Relaxed structures from a DFT study of these cases:
- a 2-atom Al cluster on α-cristobalite SiO2(101) with 2.4 OSiMe3 and 2.4 OH per nm²
- a single Al adatom on α-cristobalite SiO2(101) with 2.4 OSiMe3 and 2.4 OH per nm²
- a 3-atom Al cluster on α-cristobalite SiO2(101) with 2.4 OSiMe3 and 2.4 OH per nm²
- a 4-atom Al cluster on α-cristobalite SiO2(101) with 2.4 OSiMe3 and 2.4 OH per nm²
- a 5-atom Al cluster on α-cristobalite SiO2(101) with 2.4 OSiMe3 and 2.4 OH per nm²
- a 6-atom Al cluster on α-cristobalite SiO2(101) with 2.4 OSiMe3 and 2.4 OH per nm²

They can include metastable forms and reference structures, such as a clean host or a free molecule. Learned potentials proposed many of the starting structures, and made any amorphous part.

A slab (Al4C12H48O64Si36, net moment 2 μB), relaxed in rev-vdW-DF2 with the first 40 atoms held:
164
Lattice="12.8567 0 0 -2.0524 12.6918 0 0 0 30.6" pbc="T T F"
H 7.08 2.814 2
H 3.353 5.987 2
H -0.375 9.16 2
H 8.755 12.333 2
H 1.73 0.184 2.474
H 10.859 3.357 2.474
H 7.132 6.53 2.474
H 3.405 9.703 2.474
O 5.86 1.102 3.332
O 2.133 4.275 3.332
O 11.262 7.448 3.332
O 7.535 10.621 3.332
Si 6.589 2.542 3.355
Si 2.862 5.715 3.355
Si -0.866 8.888 3.355
Si 8.264 12.061 3.355
Si 2.254 0.294 3.843
O 9.266 0.518 3.774
Si 11.383 3.467 3.843
O 5.539 3.691 3.774
Si 7.656 6.64 3.843
O 1.812 6.864 3.774
Si 3.929 9.813 3.843
O 10.942 10.037 3.774
O 0 2.816 3.898
O 9.129 5.989 3.898
O 5.402 9.162 3.898
O 1.675 12.335 3.898
Si 5.232 0.017 4.345
O 2.383 1.84 4.29
Si 1.505 3.19 4.345
O 11.512 5.013 4.29
Si 10.634 6.363 4.345
O 7.785 8.186 4.29
Si 6.907 9.536 4.345
O 4.058 11.358 4.29
O 7.806 2.577 4.414
O 4.078 5.75 4.414
O 0.351 8.923 4.414
O 9.48 12.096 4.414
Si 9.104 1.718 4.853
O 10.418 2.671 4.893
Si 5.378 4.887 4.867
O 6.689 5.846 4.893
Si 1.649 8.066 4.856
O 2.965 9.016 4.892
Si 10.779 11.231 4.874
O -0.766 12.191 4.892
O 5.288 0.641 5.847
O 10.675 7.006 5.84
O 1.515 3.808 5.863
O 6.943 10.157 5.857
O 8.861 1.106 6.332
O 1.408 7.475 6.346
O 5.175 4.28 6.362
O 10.582 10.625 6.371
O 9.587 5.075 7.245
Si 4.822 0.207 7.34
O 0.46 1.896 7.327
Si 10.227 6.57 7.338
O 5.859 8.231 7.278
O 2.096 11.42 7.259
Si 1.097 3.39 7.381
Si 6.49 9.727 7.359
O 11.088 0.522 7.668
O 3.627 6.89 7.676
Si 9.594 1.143 7.777
O 7.371 3.723 7.782
Si 5.861 4.314 7.839
Si 2.136 7.518 7.795
O -0.112 10.056 7.835
O 3.7 1.252 7.876
O 9.098 7.592 7.903
Si -1.621 10.659 7.866
O 5.359 10.748 7.933
O -0.021 4.404 7.999
Si 12.537 0.871 8.327
O 9.728 2.665 8.349
Si 8.88 4.052 8.299
O 11.504 6.639 8.338
Si 5.094 7.219 8.3
Si 1.395 10.419 8.342
O 6.079 0.266 8.366
O 2.382 3.467 8.375
O 5.942 5.837 8.423
O 2.249 9.032 8.396
O 7.738 9.79 8.396
O -1.522 12.183 8.44
O 8.709 0.255 8.795
O 4.979 3.401 8.848
O 1.269 6.612 8.813
Si 3.607 2.524 8.887
Si -0.111 5.756 8.907
Si 8.969 8.864 8.919
O 10.328 9.759 8.868
Si 5.289 12.07 8.888
O 12.404 1.468 9.842
O 8.932 4.64 9.821
O 5 7.823 9.815
H 11.966 2.33 9.945
H 4.576 8.691 9.928
O 1.441 11.046 9.851
H 8.456 5.467 10.003
H 1.093 11.945 9.985
O 3.355 1.965 10.383
O 8.705 8.319 10.412
O 5.117 11.655 10.441
O -0.326 5.424 10.478
H 0.089 8.567 10.568
H 7.691 2.144 10.822
H 11.225 8.264 10.893
H 5.976 1.712 11.013
C -0.623 8.185 11.316
H 9.89 0.238 11.377
H 3.919 4.885 11.372
H 6.326 9.832 11.433
C 6.966 1.648 11.487
H 0.892 3.614 11.46
H 6.9 5.971 11.498
H 2.309 6.745 11.561
Si -0.149 6.447 11.809
Si 5.418 12.572 11.829
Si 3.122 2.578 11.933
H 5.247 3.848 11.938
Si 8.077 8.117 11.948
H 0.743 1.953 12.075
C 4.19 4.106 12.101
H 8.539 5.62 12.134
C 1.302 2.896 12.183
C 7.681 6.303 12.205
H 5.622 8.379 12.171
H -0.563 8.859 12.184
C 6.485 9.06 12.197
C 7.249 12.571 12.235
H 6.942 2.22 12.429
C 1.626 6.512 12.393
H 7.635 11.585 12.528
H 10.565 5.654 12.788
H 3.351 11.648 12.841
H 3.235 0.278 12.865
H 1.959 5.58 12.863
H 9.618 9.776 12.978
H 9.481 0.572 13.076
H 4.103 4.546 13.107
C 11.61 5.696 13.129
H 1.725 7.32 13.137
H 4.726 1.176 13.244
C 3.638 1.261 13.151
H 1.124 3.284 13.199
H 7.253 6.189 13.217
H 10.247 8.131 13.223
C 9.332 8.734 13.195
H 6.508 9.55 13.181
C 4.391 11.776 13.174
H 11.941 4.667 13.337
H 4.781 10.786 13.44
H 3.233 1.504 14.145
H 11.647 6.267 14.07
H 4.391 12.399 14.083
H 8.88 8.712 14.2
Al 9.106 3.699 15.07
Al 6.607 3.855 15.667
Al 8.297 1.603 16.323
Al 5.748 1.649 16.692

A slab (Al4C12H48O64Si36), relaxed in PBEsol with the first 40 atoms held:
164
Lattice="12.8567 0 0 -2.0524 12.6918 0 0 0 30.6" pbc="T T F"
H 7.08 2.814 2
H 3.353 5.987 2
H -0.375 9.16 2
H 8.755 12.333 2
H 1.73 0.184 2.474
H 10.859 3.357 2.474
H 7.132 6.53 2.474
H 3.405 9.703 2.474
O 5.86 1.102 3.332
O 2.133 4.275 3.332
O 11.262 7.448 3.332
O 7.535 10.621 3.332
Si 6.589 2.542 3.355
Si 2.862 5.715 3.355
Si -0.866 8.888 3.355
Si 8.264 12.061 3.355
Si 2.254 0.294 3.843
O 9.266 0.518 3.774
Si 11.383 3.467 3.843
O 5.539 3.691 3.774
Si 7.656 6.64 3.843
O 1.812 6.864 3.774
Si 3.929 9.813 3.843
O 10.942 10.037 3.774
O 0 2.816 3.898
O 9.129 5.989 3.898
O 5.402 9.162 3.898
O 1.675 12.335 3.898
Si 5.232 0.017 4.345
O 2.383 1.84 4.29
Si 1.505 3.19 4.345
O 11.512 5.013 4.29
Si 10.634 6.363 4.345
O 7.785 8.186 4.29
Si 6.907 9.536 4.345
O 4.058 11.358 4.29
O 7.806 2.577 4.414
O 4.078 5.75 4.414
O 0.351 8.923 4.414
O 9.48 12.096 4.414
Si 9.108 1.724 4.845
O 10.419 2.673 4.881
Si 5.377 4.891 4.859
O 6.687 5.845 4.881
Si 1.651 8.064 4.856
O 2.958 9.022 4.886
Si 10.779 11.237 4.862
O -0.763 12.184 4.882
O 1.593 3.808 5.846
O 10.687 6.996 5.845
O 5.263 0.608 5.86
O 6.902 10.137 5.865
O 8.886 1.135 6.33
O 5.155 4.298 6.35
O 1.428 7.483 6.354
O 10.562 10.664 6.367
O 0.579 1.828 7.237
O 9.547 5.074 7.189
Si 1.167 3.336 7.338
Si 10.236 6.536 7.338
O 5.826 8.253 7.34
Si 4.881 0.212 7.382
Si 6.493 9.73 7.39
O 2.179 11.404 7.38
O 11.137 0.628 7.641
O 7.345 3.737 7.74
Si 9.631 1.204 7.766
Si 5.846 4.342 7.819
O 3.604 6.907 7.775
Si 2.092 7.463 7.832
O -0.127 10.133 7.782
O 0 4.319 7.881
O 9.15 7.574 7.941
Si -1.655 10.697 7.857
O 3.75 1.219 7.954
O 5.417 10.77 8.023
O 6.167 0.296 8.349
Si 12.59 0.926 8.297
Si 8.838 4.087 8.268
O 11.504 6.51 8.344
Si 1.369 10.373 8.307
O 9.702 2.717 8.354
O 2.405 3.424 8.377
O 5.942 5.858 8.399
Si 5.081 7.239 8.37
O 7.793 9.777 8.352
O 2.14 8.975 8.466
O -1.555 12.194 8.481
O 8.799 0.269 8.771
O 4.987 3.426 8.835
O 1.228 6.517 8.808
Si 3.644 2.523 8.928
Si -0.116 5.602 8.874
Si 9.001 8.861 8.927
O 10.363 9.752 8.857
Si 5.368 12.123 8.93
O 12.517 1.612 9.766
H 12.256 2.549 9.831
O 8.86 4.731 9.763
H 8.255 5.472 9.946
O 5.065 7.817 9.881
O 1.313 10.997 9.887
H 0.827 11.844 9.994
H 4.294 8.291 10.272
O 3.422 2.006 10.436
H 7.787 2.341 10.443
O -0.315 5.04 10.373
O 8.732 8.383 10.432
O 5.198 11.872 10.513
H -0.188 7.945 10.673
H 10.901 7.764 10.861
H 6.151 1.967 11.041
H 3.152 5.041 11.078
H 6.548 6.34 11.19
H 10.093 1.117 11.299
C 7.221 1.942 11.299
H 8.064 12.041 11.287
C -0.989 7.611 11.357
H 6.081 9.65 11.381
H 4.8 4.51 11.513
Si 7.806 0.223 11.732
Al 1.645 10.251 11.682
C 9.681 0.224 11.793
H 0.725 3.05 11.757
C 3.741 4.476 11.819
Si -0.639 5.847 11.826
H 10.001 4.741 11.9
Si 8.034 8.181 11.941
Si 3.191 2.7 11.959
H 8.015 5.668 12.014
C 7.271 6.481 12.011
H 7.389 2.634 12.142
H 1.135 1.385 12.236
H -0.927 8.273 12.235
C 6.752 9.486 12.234
C 1.397 2.447 12.386
H 1.699 6.356 12.455
H 7.229 10.443 12.489
C 10.835 4.876 12.608
H 10.038 0.222 12.836
H 3.653 4.999 12.785
Al 3.278 8.669 12.759
H 11.21 3.875 12.884
C 0.842 5.862 12.947
H 6.697 6.391 12.95
H 5.295 1.973 13.11
H 6.133 9.186 13.099
H 4.024 0.723 13.217
C 4.215 1.813 13.229
H 9.909 9.292 13.159
H 1.155 4.869 13.295
H 10.014 7.521 13.337
C 9.318 8.369 13.281
H 3.952 12.165 13.285
C 5.038 12.341 13.347
H 1.207 2.691 13.444
Al 0.042 11.288 13.398
H 10.457 5.352 13.527
H 5.501 11.402 13.685
H 0.593 6.482 13.826
H 7.271 0.415 14.121
H 3.925 2.181 14.229
H 8.79 8.438 14.248
Al 1.742 9.803 14.399

A slab (Al4C12H48O64Si36), relaxed in rev-vdW-DF2 with the first 40 atoms held:
164
Lattice="12.8567 0 0 -2.0524 12.6918 0 0 0 30.6" pbc="T T F"
H 7.08 2.814 2
H 3.353 5.987 2
H -0.375 9.16 2
H 8.755 12.333 2
H 1.73 0.184 2.474
H 10.859 3.357 2.474
H 7.132 6.53 2.474
H 3.405 9.703 2.474
O 5.86 1.102 3.332
O 2.133 4.275 3.332
O 11.262 7.448 3.332
O 7.535 10.621 3.332
Si 6.589 2.542 3.355
Si 2.862 5.715 3.355
Si -0.866 8.888 3.355
Si 8.264 12.061 3.355
Si 2.254 0.294 3.843
O 9.266 0.518 3.774
Si 11.383 3.467 3.843
O 5.539 3.691 3.774
Si 7.656 6.64 3.843
O 1.812 6.864 3.774
Si 3.929 9.813 3.843
O 10.942 10.037 3.774
O 0 2.816 3.898
O 9.129 5.989 3.898
O 5.402 9.162 3.898
O 1.675 12.335 3.898
Si 5.232 0.017 4.345
O 2.383 1.84 4.29
Si 1.505 3.19 4.345
O 11.512 5.013 4.29
Si 10.634 6.363 4.345
O 7.785 8.186 4.29
Si 6.907 9.536 4.345
O 4.058 11.358 4.29
O 7.806 2.577 4.414
O 4.078 5.75 4.414
O 0.351 8.923 4.414
O 9.48 12.096 4.414
Si 9.107 1.721 4.85
O 10.421 2.672 4.89
Si 5.376 4.888 4.865
O 6.689 5.845 4.891
Si 1.649 8.061 4.863
O 2.96 9.02 4.896
Si 10.776 11.232 4.869
O -0.761 12.182 4.893
O 1.588 3.814 5.848
O 10.693 7.007 5.843
O 5.268 0.631 5.854
O 6.892 10.143 5.869
O 8.882 1.118 6.331
O 5.155 4.279 6.353
O 1.419 7.469 6.36
O 10.545 10.637 6.365
O 0.573 1.823 7.237
O 9.577 5.056 7.175
Si 1.16 3.336 7.34
Si 10.24 6.535 7.333
O 5.847 8.225 7.339
O 2.173 11.379 7.305
Si 4.864 0.197 7.363
Si 6.486 9.72 7.394
O 11.143 0.578 7.64
O 7.369 3.71 7.726
O -0.123 10.069 7.743
Si 9.638 1.167 7.766
Si 5.862 4.304 7.819
O 3.614 6.882 7.752
Si 2.102 7.447 7.835
Si -1.646 10.654 7.849
O 3.712 1.178 7.949
O -0.01 4.32 7.888
O 9.129 7.559 7.925
O 5.386 10.732 8.047
O 6.142 0.274 8.348
Si 12.603 0.887 8.289
Si 8.867 4.064 8.257
O 11.506 6.527 8.348
Si 1.373 10.357 8.262
O 9.726 2.686 8.356
O 2.408 3.421 8.376
O 5.951 5.821 8.411
Si 5.09 7.206 8.364
O 7.79 9.783 8.358
O 2.167 8.97 8.46
O -1.513 12.162 8.454
O 8.788 0.233 8.761
O 5.005 3.365 8.82
O 1.239 6.509 8.825
Si 3.636 2.494 8.921
Si -0.12 5.604 8.884
Si 8.989 8.844 8.925
O 10.365 9.724 8.865
Si 5.345 12.102 8.937
O 8.887 4.726 9.749
O 12.531 1.55 9.772
O 1.288 11.065 9.811
H 0.798 11.916 9.849
H 12.189 2.457 9.87
H 8.317 5.498 9.911
O 5.048 7.78 9.883
H 4.313 8.338 10.216
H 7.677 2.339 10.338
O 3.411 1.985 10.434
O -0.329 5.051 10.388
O 8.702 8.331 10.419
O 5.179 11.891 10.53
H -0.211 7.973 10.7
H 10.882 7.728 10.806
H 3.113 5.074 10.947
H 6.09 1.977 11.051
C 7.172 1.979 11.245
H 6.543 6.266 11.234
H 8.07 12.165 11.173
H 10.065 1.238 11.296
C -1.031 7.618 11.349
H 6.06 9.664 11.32
H 4.764 4.542 11.365
Si 7.798 0.279 11.72
C 9.683 0.307 11.742
H 0.707 3.158 11.702
C 3.713 4.53 11.695
Al 1.551 10.409 11.662
Si -0.657 5.861 11.843
Si 3.157 2.755 11.925
Si 7.994 8.179 11.935
H 7.382 2.712 12.042
H 9.969 4.759 11.977
H 1.066 1.472 12.127
H 8.004 5.677 12.104
C 7.243 6.469 12.059
H -1.036 8.289 12.218
C 6.728 9.514 12.176
C 1.348 2.519 12.323
H 7.228 10.466 12.399
H 1.689 6.37 12.451
C 10.833 4.872 12.647
H 3.658 5.087 12.641
H 10.067 0.249 12.774
Al 3.164 8.853 12.814
H 11.211 3.862 12.878
C 0.828 5.921 12.969
H 6.659 6.404 12.993
H 6.107 9.252 13.051
H 9.829 9.361 13.137
H 4.067 0.843 13.236
H 5.245 2.183 13.193
C 4.177 1.939 13.256
C 9.26 8.429 13.29
Al -0.198 11.359 13.293
H 3.983 12.257 13.335
H 1.14 2.731 13.383
H 1.128 4.952 13.382
H 9.974 7.606 13.404
C 5.066 12.439 13.372
H 10.499 5.323 13.595
H 5.544 11.523 13.743
H 0.582 6.594 13.808
H 7.305 0.546 14.109
H 3.811 2.283 14.238
H 8.713 8.533 14.242
Al 1.532 9.955 14.405

A slab (Al5C12H48O64Si36, net moment 1 μB), relaxed in r2SCAN+rVV10 with the first 40 atoms held:
165
Lattice="12.8567 0 0 -2.0524 12.6918 0 0 0 30.6" pbc="T T F"
H 7.08 2.814 2
H 3.353 5.987 2
H -0.375 9.16 2
H 8.755 12.333 2
H 1.73 0.184 2.474
H 10.859 3.357 2.474
H 7.132 6.53 2.474
H 3.405 9.703 2.474
O 5.86 1.102 3.332
O 2.133 4.275 3.332
O 11.262 7.448 3.332
O 7.535 10.621 3.332
Si 6.589 2.542 3.355
Si 2.862 5.715 3.355
Si -0.866 8.888 3.355
Si 8.264 12.061 3.355
Si 2.254 0.294 3.843
O 9.266 0.518 3.774
Si 11.383 3.467 3.843
O 5.539 3.691 3.774
Si 7.656 6.64 3.843
O 1.812 6.864 3.774
Si 3.929 9.813 3.843
O 10.942 10.037 3.774
O 0 2.816 3.898
O 9.129 5.989 3.898
O 5.402 9.162 3.898
O 1.675 12.335 3.898
Si 5.232 0.017 4.345
O 2.383 1.84 4.29
Si 1.505 3.19 4.345
O 11.512 5.013 4.29
Si 10.634 6.363 4.345
O 7.785 8.186 4.29
Si 6.907 9.536 4.345
O 4.058 11.358 4.29
O 7.806 2.577 4.414
O 4.078 5.75 4.414
O 0.351 8.923 4.414
O 9.48 12.096 4.414
Si 9.103 1.722 4.835
Si 5.377 4.891 4.849
Si 1.649 8.069 4.84
O 10.41 2.671 4.867
O 6.681 5.845 4.866
O 2.957 9.016 4.866
Si 10.778 11.235 4.854
O -0.774 12.191 4.866
O 5.277 0.64 5.834
O 1.524 3.805 5.849
O 10.673 7.001 5.829
O 6.941 10.154 5.844
O 8.878 1.117 6.308
O 5.186 4.296 6.338
O 1.432 7.487 6.326
O 10.587 10.641 6.344
O 9.601 5.081 7.232
O 2.12 11.424 7.25
Si 4.839 0.204 7.324
O 0.482 1.9 7.304
Si 10.243 6.564 7.321
O 5.877 8.24 7.266
Si 6.511 9.725 7.34
Si 1.119 3.383 7.357
O 11.097 0.568 7.642
Si 9.603 1.161 7.746
O 7.375 3.767 7.749
O 3.636 6.941 7.674
Si 5.865 4.332 7.806
Si 2.14 7.534 7.773
O -0.106 10.1 7.784
Si -1.614 10.675 7.826
O 3.738 1.24 7.886
O 9.137 7.587 7.898
O 5.401 10.743 7.927
O 0.019 4.398 7.973
O 6.116 0.255 8.308
Si 12.548 0.885 8.288
O 9.704 2.676 8.309
O 2.408 3.446 8.327
Si 8.879 4.064 8.266
O 11.531 6.615 8.289
Si 5.106 7.236 8.276
O 7.773 9.777 8.341
Si 1.391 10.43 8.305
O 5.921 5.846 8.384
O 2.216 9.039 8.368
O -1.542 12.19 8.397
O 8.73 0.256 8.744
O 4.993 3.408 8.797
O 1.279 6.61 8.766
O 10.351 9.762 8.812
Si 5.318 12.078 8.843
Si 3.635 2.532 8.854
Si -0.086 5.75 8.859
Si 9.002 8.873 8.877
O 12.434 1.482 9.792
O 8.932 4.646 9.777
O 5.047 7.835 9.783
O 1.421 11.057 9.802
H 12.044 2.354 9.907
H 4.663 8.707 9.915
H 1.062 11.941 9.932
H 8.41 5.426 9.989
O 3.38 2.012 10.353
O -0.308 5.406 10.415
O 8.735 8.368 10.371
O 5.132 11.691 10.39
H 0.045 8.512 10.519
H 7.61 2.148 10.685
H 11.193 8.211 10.84
H 5.924 1.717 10.98
H 9.854 0.377 11.308
H 3.901 4.933 11.321
H 6.813 6.074 11.253
C -0.663 8.133 11.262
H 6.391 9.887 11.31
C 6.931 1.67 11.397
H 0.909 3.605 11.42
H 2.244 6.761 11.596
Si -0.194 6.402 11.751
Si 5.413 12.614 11.756
Si 3.147 2.622 11.885
H 5.234 3.922 11.879
Si 8.059 8.122 11.863
H 0.795 1.951 12.023
C 4.182 4.164 12.045
H 8.359 5.614 12.018
C 7.545 6.34 12.024
C 1.329 2.898 12.136
H -0.607 8.804 12.122
C 6.544 9.169 12.115
H 5.651 8.545 12.178
C 7.235 12.664 12.15
H 6.957 2.267 12.314
C 1.552 6.467 12.389
H 7.662 11.698 12.416
H 10.506 5.586 12.641
H 1.892 5.52 12.805
H 3.37 11.71 12.788
H 3.3 0.349 12.86
H 9.434 0.649 13
H 4.092 4.603 13.042
C 11.533 5.623 13.012
H 7.033 6.223 12.985
H 9.627 9.629 13.029
H 6.634 9.726 13.049
C 3.696 1.336 13.111
H 1.136 3.275 13.145
H 10.203 7.966 13.139
C 4.409 11.819 13.102
H 4.781 1.26 13.178
H 11.856 4.597 13.203
H 1.617 7.222 13.177
C 9.312 8.59 13.157
H 4.788 10.825 13.342
H 11.54 6.164 13.962
H 4.428 12.414 14.02
H 3.313 1.597 14.103
H 8.858 8.5 14.147
Al 9.171 3.939 15.16
Al 6.737 3.976 15.575
Al 10.498 1.779 15.651
Al 8.064 1.635 16.224
Al 5.579 1.855 16.473

A slab (Al5C12H48O64Si36, net moment 1 μB), relaxed in r2SCAN+rVV10 with the first 40 atoms held:
165
Lattice="12.8567 0 0 -2.0524 12.6918 0 0 0 30.6" pbc="T T F"
H 7.08 2.814 2
H 3.353 5.987 2
H -0.375 9.16 2
H 8.755 12.333 2
H 1.73 0.184 2.474
H 10.859 3.357 2.474
H 7.132 6.53 2.474
H 3.405 9.703 2.474
O 5.86 1.102 3.332
O 2.133 4.275 3.332
O 11.262 7.448 3.332
O 7.535 10.621 3.332
Si 6.589 2.542 3.355
Si 2.862 5.715 3.355
Si -0.866 8.888 3.355
Si 8.264 12.061 3.355
Si 2.254 0.294 3.843
O 9.266 0.518 3.774
Si 11.383 3.467 3.843
O 5.539 3.691 3.774
Si 7.656 6.64 3.843
O 1.812 6.864 3.774
Si 3.929 9.813 3.843
O 10.942 10.037 3.774
O 0 2.816 3.898
O 9.129 5.989 3.898
O 5.402 9.162 3.898
O 1.675 12.335 3.898
Si 5.232 0.017 4.345
O 2.383 1.84 4.29
Si 1.505 3.19 4.345
O 11.512 5.013 4.29
Si 10.634 6.363 4.345
O 7.785 8.186 4.29
Si 6.907 9.536 4.345
O 4.058 11.358 4.29
O 7.806 2.577 4.414
O 4.078 5.75 4.414
O 0.351 8.923 4.414
O 9.48 12.096 4.414
Si 9.103 1.722 4.834
Si 5.377 4.891 4.849
Si 1.649 8.069 4.84
O 10.41 2.671 4.867
O 6.681 5.846 4.867
O 2.957 9.016 4.866
Si 10.778 11.235 4.854
O -0.774 12.191 4.866
O 5.282 0.638 5.835
O 1.524 3.805 5.848
O 10.671 7.002 5.829
O 6.934 10.154 5.845
O 8.878 1.114 6.306
O 5.189 4.295 6.338
O 1.432 7.486 6.326
O 10.589 10.64 6.345
O 9.604 5.08 7.231
O 2.129 11.418 7.249
Si 4.845 0.198 7.324
O 0.486 1.896 7.3
Si 10.246 6.563 7.323
O 5.881 8.237 7.272
Si 6.512 9.723 7.344
Si 1.122 3.38 7.356
O 11.102 0.563 7.634
Si 9.608 1.157 7.74
O 3.638 6.939 7.672
O 7.379 3.767 7.753
Si 5.868 4.329 7.805
Si 2.141 7.531 7.774
O -0.101 10.101 7.78
Si -1.61 10.674 7.825
O 3.739 1.232 7.882
O 9.141 7.583 7.907
O 5.404 10.737 7.944
O 0.022 4.393 7.974
O 6.121 0.252 8.309
Si 12.55 0.882 8.284
O 9.711 2.672 8.301
O 2.413 3.442 8.323
Si 8.886 4.061 8.265
O 11.537 6.613 8.287
Si 5.107 7.233 8.278
O 7.782 9.779 8.335
Si 1.395 10.427 8.304
O 5.92 5.841 8.388
O 2.218 9.035 8.371
O -1.539 12.189 8.396
O 8.736 0.254 8.741
Si 3.637 2.524 8.848
O 4.997 3.399 8.793
O 1.283 6.604 8.767
O 10.357 9.759 8.812
Si -0.083 5.746 8.859
Si 9.006 8.874 8.879
Si 5.323 12.079 8.851
O 12.432 1.481 9.787
O 8.95 4.636 9.777
O 5.044 7.831 9.786
O 1.423 11.055 9.801
H 12.041 2.353 9.899
H 4.654 8.701 9.916
H 1.069 11.941 9.931
H 8.412 5.399 10.008
O 3.381 2.002 10.347
O -0.308 5.399 10.413
O 8.733 8.383 10.377
O 5.142 11.711 10.404
H 0.003 8.505 10.535
H 7.635 2.166 10.64
H 11.155 8.183 10.86
H 5.95 1.742 10.954
H 3.863 4.944 11.223
H 6.813 6.077 11.156
H 9.88 0.402 11.28
C -0.699 8.114 11.278
H 6.379 9.89 11.309
C 6.96 1.703 11.366
H 0.904 3.603 11.412
H 2.228 6.782 11.61
H 5.221 3.974 11.795
Si -0.207 6.387 11.756
Si 5.442 12.653 11.755
Si 3.153 2.643 11.868
Si 8.038 8.112 11.855
H 0.808 1.951 12.022
C 4.167 4.204 11.968
H 8.311 5.601 12.013
C 7.502 6.331 11.969
C 1.334 2.903 12.129
H -0.648 8.78 12.142
C 6.535 9.176 12.117
C 7.269 12.689 12.128
H 5.636 8.563 12.195
H 6.988 2.322 12.268
C 1.537 6.472 12.398
H 7.685 11.711 12.371
H 10.504 5.524 12.676
H 1.889 5.528 12.808
H 3.418 11.745 12.824
H 3.303 0.406 12.905
H 6.931 6.207 12.896
H 9.505 0.657 12.983
H 4.084 4.677 12.95
C 11.538 5.586 13.02
H 6.641 9.739 13.045
H 4.813 1.291 13.14
C 3.729 1.391 13.114
H 1.146 3.282 13.137
H 9.618 9.568 13.07
C 4.455 11.889 13.133
H 11.889 4.566 13.203
H 1.588 7.223 13.192
H 10.158 7.89 13.162
C 9.28 8.533 13.175
H 4.856 10.914 13.408
H 11.555 6.133 13.967
H 4.459 12.521 14.024
H 3.395 1.682 14.114
H 8.807 8.434 14.156
Al 6.212 3.513 15.407
Al 8.494 2.581 15.497
Al 5.859 6.01 15.918
Al 10.474 4.129 16.074
Al 8.238 5.258 16.123
